With r²SCAN, we obtain for Ga6Mg in P4/mmm a plasma frequency ωp of 8.75 eV, a √⟨v_F²⟩ of 12.6 ×10⁵ m/s and an electrical resistivity times electron MFP of 8.48 ×10⁻¹⁶ Ω m².